Q: What does r2SCAN+rVV10 give for BiCsN [C2/m]?
A: The position of the reflectivity dip is 460 nm and the reflectivity at the dip is 24 %.